First-principles data

formula, space group, theory, result
Gd₂ThP₃ (gadolinium thorium phosphide), Immm, r2SCAN meta-GGA, "electrons per atom (filled shells, P 3p) 3.8; band centre from the Fermi level (filled shells, P 3p) -2.88 eV"
Cs₂Cu₃CoF₁₂ (cesium copper cobalt fluoride), P1, r²SCAN+U, "electrons per atom (filled shells, Cs 5p) 6.0; band centre from the valence band top (filled shells, Cs 5p) -5.96 eV; electrons per atom (filled shells, Cu 3d) 8.9; band centre from the valence band top (filled shells, Cu 3d) -3.95 eV; electrons per atom (filled shells, Co 3d) 6.6; band centre from the valence band top (filled shells, Co 3d) -5.51 eV"
Pd3Pt2Au3, Immm, r2SCAN meta-GGA, "electrons per atom (filled shells, Pd 4d) 9.4; band centre from the Fermi level (filled shells, Pd 4d) -2.20 eV; electrons per atom (filled shells, Pt 5d) 9.0; band centre from the Fermi level (filled shells, Pt 5d) -2.67 eV; electrons per atom (filled shells, Au 5d) 9.7; band centre from the Fermi level (filled shells, Au 5d) -4.01 eV"
TiVW₄ intermetallic, C2/m, r2SCAN meta-GGA, "electrons per atom (filled shells, Ti 3d) 2.9; band centre from the Fermi level (filled shells, Ti 3d) -1.73 eV; electrons per atom (filled shells, V 3d) 3.9; band centre from the Fermi level (filled shells, V 3d) -1.53 eV; electrons per atom (filled shells, W 5d) 5.0; band centre from the Fermi level (filled shells, W 5d) -2.45 eV"
Ti₃GaN (titanium gallium nitride), Pm-3m, r2SCAN meta-GGA, "electrons per atom (filled shells, Ti 3d) 2.8; band centre from the Fermi level (filled shells, Ti 3d) -2.29 eV; electrons per atom (filled shells, Ga 4s) 1.2; band centre from the Fermi level (filled shells, Ga 4s) -7.49 eV; electrons per atom (filled shells, Ga 4p) 2.7; band centre from the Fermi level (filled shells, Ga 4p) -2.89 eV"
In₃Ga₃Bi intermetallic, R-3, r2SCAN meta-GGA, "electrons per atom (filled shells, Ga 4p) 1.9; band centre from the Fermi level (filled shells, Ga 4p) -3.83 eV; electrons per atom (filled shells, Bi 6s) 1.8; band centre from the Fermi level (filled shells, Bi 6s) -10.70 eV; electrons per atom (filled shells, Bi 6p) 3.0; band centre from the Fermi level (filled shells, Bi 6p) -2.93 eV"
Y4SnTeSe2, P2/m, r²SCAN+rVV10, "electrons per atom (filled shells, Te 5s) 1.6; band centre from the Fermi level (filled shells, Te 5s) -12.72 eV; electrons per atom (filled shells, Te 5p) 4.5; band centre from the Fermi level (filled shells, Te 5p) -4.33 eV; electrons per atom (filled shells, Se 4p) 4.6; band centre from the Fermi level (filled shells, Se 4p) -5.02 eV"
Zr₅Ru₄Au intermetallic, P4/mmm, r2SCAN meta-GGA, "electrons per atom (filled shells, Zr 4d) 2.9; band centre from the Fermi level (filled shells, Zr 4d) -2.78 eV; electrons per atom (filled shells, Ru 4d) 7.4; band centre from the Fermi level (filled shells, Ru 4d) -2.76 eV; electrons per atom (filled shells, Au 5d) 9.5; band centre from the Fermi level (filled shells, Au 5d) -5.26 eV"
Mg2InSn2, P4/mbm, r2SCAN meta-GGA, "electrons per atom (filled shells, In 5s) 1.6; band centre from the Fermi level (filled shells, In 5s) -4.36 eV; electrons per atom (filled shells, In 5p) 1.7; band centre from the Fermi level (filled shells, In 5p) -3.48 eV; electrons per atom (filled shells, Sn 5s) 1.7; band centre from the Fermi level (filled shells, Sn 5s) -7.12 eV"
K5BaZrAs4, Cc, r²SCAN+rVV10, "electrons per atom (filled shells, K 3p) 6.0; band centre from the Fermi level (filled shells, K 3p) -14.28 eV; electrons per atom (filled shells, Ba 5p) 6.0; band centre from the Fermi level (filled shells, Ba 5p) -13.13 eV; electrons per atom (filled shells, Zr 4d) 2.9; electrons per atom (filled shells, As 4s) 1.7"
YSc2In, P4/mmm, r2SCAN meta-GGA, "electrons per atom (filled shells, In 5p) 2.8; band centre from the Fermi level (filled shells, In 5p) -1.81 eV"
NiCo(TeO₃)₂, C2, r²SCAN+U, "electrons per atom (filled shells, Te 5p) 1.9; band centre from the valence band top (filled shells, Te 5p) -4.66 eV; electrons per atom (filled shells, O 2p) 5.1; band centre from the valence band top (filled shells, O 2p) -3.30 eV"
Zn₂Ga₃Al₄ intermetallic, C2/m, r2SCAN meta-GGA, "electrons per atom (filled shells, Zn 3d) 9.9; band centre from the Fermi level (filled shells, Zn 3d) -7.93 eV; electrons per atom (filled shells, Ga 4s) 1.2; band centre from the Fermi level (filled shells, Ga 4s) -5.93 eV; electrons per atom (filled shells, Ga 4p) 2.3; band centre from the Fermi level (filled shells, Ga 4p) -4.45 eV"
Pd₂As (palladium arsenide), Amm2, r2SCAN meta-GGA, "electrons per atom (filled shells, Pd 4d) 9.2; band centre from the Fermi level (filled shells, Pd 4d) -3.15 eV; electrons per atom (filled shells, As 4s) 1.7; band centre from the Fermi level (filled shells, As 4s) -11.68 eV; electrons per atom (filled shells, As 4p) 3.4; band centre from the Fermi level (filled shells, As 4p) -4.69 eV"
LaMgPd₄Ga₂ intermetallic, R-3m, r2SCAN meta-GGA, "electrons per atom (filled shells, Ga 4s) 1.2; band centre from the Fermi level (filled shells, Ga 4s) -6.89 eV; electrons per atom (filled shells, Ga 4p) 2.3; band centre from the Fermi level (filled shells, Ga 4p) -3.14 eV"
SrLaAu₂ intermetallic, P4/mmm, r2SCAN meta-GGA, "electrons per atom (filled shells, La 5d) 2.4; band centre from the Fermi level (filled shells, La 5d) -2.23 eV; electrons per atom (filled shells, La 4f) 0.2; band centre from the Fermi level (filled shells, La 4f) -2.12 eV; electrons per atom (filled shells, Au 5d) 9.7; band centre from the Fermi level (filled shells, Au 5d) -4.72 eV"